Computed values

Calculations on the (110) surface of ZrWN2 (Pnma) with r2SCAN meta-GGA yield an electron work function of 3.64 eV.
With r2SCAN meta-GGA, we obtain for BC6N (R3m) an atomic volume of 5.7 Å^3/atom.
With r2SCAN+U, we obtain for Mg3Pd5Ti3O19 (P-1) a formation energy per atom of -1.81 eV/atom.
Calculations on BiCr2I3 (C2/m) with r2SCAN+rVV10 yield a magnetization M of 0.00 μB per atom.
With r2SCAN meta-GGA, we obtain for SrY2Te4 (C2/m) a formation energy per atom of -1.80 eV/atom.
With r2SCAN meta-GGA, we obtain for Cu3GeO5 (P2/c) a formation energy per atom of -1.04 eV/atom.
With r2SCAN meta-GGA, we obtain for Pt2O3 (P-1) a crystallographic density Dx of 11.99 g/cm3, an E_compound − E_competing phases of 92 meV atom⁻¹, a cohesive energy per atom of 4.48 eV/atom and a density of states at the Fermi energy of 0.45 per eV per atom.
With r2SCAN meta-GGA, we obtain for the (100) face of ZrMnNi (Amm2) a γ_surf of 1.91 J m⁻².
Calculations on Mo8O21 (C2) with r2SCAN+U yield a largest atomic magnetic moment of 0.90 μB and a FM stabilisation energy against the most favourable competing order of -6.1 meV per magnetic atom.
With PET-MAD, harmonic, on a structure that the potential relaxed and DFT didn't, we obtain for Mg3Cd2O5 (P21/m) a MLIP-predicted lowest ω_opt(Γ) (< 0 if imaginary) of 17 cm-1, a MLIP highest zone-center phonon frequency without the non-analytical correction of 699 cm-1, a MLIP-predicted frequency of the softest cell-doubling mode (negative for an unstable mode) of 9 cm-1, a wavenumber of the largest imaginary mode from a machine-learned force field (written as negative, 0 if absent) of 0 cm-1, a maximum phonon frequency (machine-learning potential) of 699 cm-1 and an average vibrational frequency calculated with a machine-learned force field of 328 cm-1.
With r2SCAN meta-GGA, we obtain for FeNiGe (Cmcm) a magnetization M of 0.00 μB per atom.
Calculations on Sn4C (Cmcm) with r2SCAN meta-GGA yield an atomic volume of 31.7 Å^3/atom.
With DFT (PBEsol), we obtain for Zr2TiCo3NiSn3 (P3m1) a crystallographic density Dx of 8.29 g/cm3, an E_compound − E_competing phases of -3 meV atom⁻¹ and a density of states at the Fermi energy of 0.53 per eV per atom.
Calculations on Ba2V2Se5 (I4/mmm) with r2SCAN meta-GGA yield a formation energy per atom of -1.28 eV/atom.
With r2SCAN meta-GGA, we obtain for CsRbAg2(NO3)2F2 (P-6m2) an atomic volume of 17.0 Å^3/atom.
With r2SCAN+rVV10, we obtain for Y3O3TeCl (P4mm) a formation energy per atom of -3.23 eV/atom.